Within SevenNet-0 (machine-learned potential), Pt3In2Te2 (R-3m) is found to have an elastic constant C44 of 14.60 GPa, a Poisson's ratio (Hill average) of 0.402, a longitudinal speed of sound in a polycrystal of 2.696 km/s, a transverse speed of sound in a polycrystal of 1.093 km/s and an elastic Debye temperature of 130.1 K.

Within r2SCAN+D3(BJ), TiAs2O6Br2 (P-3) is found to have an elastic constant C44 of 37.68 GPa and a Poisson's ratio (Hill average) of 0.249.

Within PET-OMat-S (machine-learned potential), PtCoCa$_{2}$N (P4/mmm) is found to have an elastic constant C44 of 32.97 GPa, a Poisson's ratio (Hill average) of 0.287, a longitudinal speed of sound in a polycrystal of 4.734 km/s, a transverse speed of sound in a polycrystal of 2.587 km/s and an elastic Debye temperature of 330.4 K.

Within PET-OMAD-S (machine-learned potential), SnMg$_{2}$S$_{3}$ (P$\bar{3}$m1) is found to have an elastic constant C44 of 48.98 GPa, a Poisson's ratio (Hill average) of 0.252, a longitudinal speed of sound in a polycrystal of 5.777 km/s, a transverse speed of sound in a polycrystal of 3.325 km/s and an elastic Debye temperature of 408.2 K.

Within PET-OMat-S (machine-learned potential), Sn$_{2}$NiCo (P$\bar{3}$m1) is found to have an elastic constant C44 of 76.29 GPa, a Poisson's ratio (Hill average) of 0.328, a longitudinal speed of sound in a polycrystal of 4.466 km/s, a transverse speed of sound in a polycrystal of 2.261 km/s and an elastic Debye temperature of 291.5 K.

Within MACE-MPA-0 (machine-learned potential), In$_{3}$SbSe$_{2}$ (I4/mmm) is found to have an elastic constant C44 of 15.70 GPa, a Poisson's ratio (Hill average) of 0.284, a longitudinal speed of sound in a polycrystal of 3.241 km/s, a transverse speed of sound in a polycrystal of 1.779 km/s and an elastic Debye temperature of 197.2 K.

Within MACE-MPA-0 (machine-learned potential), PtCu$_{2}$Ti (P4mm) is found to have an elastic constant C44 of 82.42 GPa, a Poisson's ratio (Hill average) of 0.357, a longitudinal speed of sound in a polycrystal of 4.311 km/s, a transverse speed of sound in a polycrystal of 2.031 km/s and an elastic Debye temperature of 281.4 K.

GaAg$_{2}$ZnBa (I4mm) was studied in PET-OMAD-S (machine-learned potential), where its elastic constant C44 equals 19.00 GPa, its highest zone-centre vibration of the computed cell equals 169.7 cm⁻¹, its energy of mixing from BaZn3Ga and BaAg3Ga in the I4mm structure equals -18.91 meV/atom, its Poisson's ratio (Hill average) equals 0.364, its longitudinal speed of sound in a polycrystal equals 3.258 km/s and its transverse speed of sound in a polycrystal equals 1.506 km/s.

Within PBEsol, Cd$_{4}$ZnS$_{2}$Te$_{3}$ (R3m) is found to have an elastic constant C44 of 13.43 GPa, a Poisson's ratio (Hill average) of 0.349, a longitudinal speed of sound in a polycrystal of 3.571 km/s, a transverse speed of sound in a polycrystal of 1.718 km/s and an elastic Debye temperature of 187.4 K.

TlSrBaRbI$_{6}$ (R3) was studied in PBEsol, where its elastic constant C44 equals 4.51 GPa, its highest zone-centre vibration of the computed cell equals 118.2 cm⁻¹, its energy of mixing from RbBa2TlI6 and RbSr2TlI6 in the R3 structure equals 1.455 meV/atom, its Poisson's ratio (Hill average) equals 0.392, its longitudinal speed of sound in a polycrystal equals 2.061 km/s and its transverse speed of sound in a polycrystal equals 0.869 km/s.

AlIn$_{2}$SbAs$_{2}$ (P3m1) was studied in PBEsol, where its elastic constant C44 equals 22.40 GPa, its Poisson's ratio (Hill average) equals 0.299, its Vickers hardness (empirical estimate) equals 3.774 GPa, its longitudinal speed of sound in a polycrystal equals 4.107 km/s, its transverse speed of sound in a polycrystal equals 2.201 km/s and its elastic Debye temperature equals 240.0 K.

Ga$_{2}$W$_{5}$Hf (P$\bar{4}$m2) was studied in PBEsol, where its elastic constant C44 equals 92.53 GPa, its Poisson's ratio (Hill average) equals 0.289, its longitudinal speed of sound in a polycrystal equals 4.939 km/s, its transverse speed of sound in a polycrystal equals 2.689 km/s and its elastic Debye temperature equals 356.8 K.

Ga2AsSb (P4/nmm) was studied in PBEsol, where its elastic constant C44 equals 24.57 GPa, its Poisson's ratio (Hill average) equals 0.297, its longitudinal speed of sound in a polycrystal equals 3.603 km/s, its transverse speed of sound in a polycrystal equals 1.937 km/s and its elastic Debye temperature equals 233.4 K.

CsRbHgTe (F-43m) was studied in WC, where its elastic constant C44 equals 10.87 GPa, its Poisson's ratio (Hill average) equals 0.280, its longitudinal speed of sound in a polycrystal equals 2.078 km/s, its transverse speed of sound in a polycrystal equals 1.149 km/s, its elastic Debye temperature equals 111.2 K and its median energy of the optical transitions equals 2.862 eV.

PbAuNi$_{2}$ (Fm$\bar{3}$m) was studied in BEEF-vdW, where its elastic constant C44 equals 43.16 GPa and its Poisson's ratio (Hill average) equals 0.393.

Within MACE-MPA-0+D3(BJ) (machine-learned potential), Al$_{2}$GaLuS$_{6}$ (R3m) is found to have an elastic constant C44 of 24.12 GPa, a Poisson's ratio (Hill average) of 0.292, a longitudinal speed of sound in a polycrystal of 5.031 km/s, a transverse speed of sound in a polycrystal of 2.725 km/s and an elastic Debye temperature of 331.3 K.